## orthorhombic Sc<sub>5</sub>Si<sub>2</sub>Te [Fmmm], I<sub>Te</sub>, sublattice concentration 1/4
r2SCAN+SOC results
density of states within about 0.4 eV of the Fermi level: 1.133 states/eV per atom

## α′-Ag<sub>3</sub>In [Pm-3m], Mn<sub>In</sub>, sublattice concentration 1/8
BEEF-vdW results
remark: doubtful: the cell isn't fully relaxed
density of states within about 0.4 eV of the Fermi level: 0.354 states/eV per atom
spin polarisation near the Fermi level: -7.36 %
net spin moment of the cell: 4.154 μB
largest spin moment on one atom: 4.104 μB

## triclinic Mg-Pt-Zn compound Mg<sub>5</sub>Pt<sub>4</sub>Zn<sub>4</sub> [P-1], Pt<sub>Zn</sub>[0], periodic cell with 26 atoms
r²SCAN results
density of states within about 0.4 eV of the Fermi level: 0.273 states/eV per atom

## ZrTiN2 [P4mm], neutral N vacancy (site 4 of 6), 48-atom cell
HSE06 results
density of states within about 0.4 eV of the Fermi level: 0.340 states/eV per atom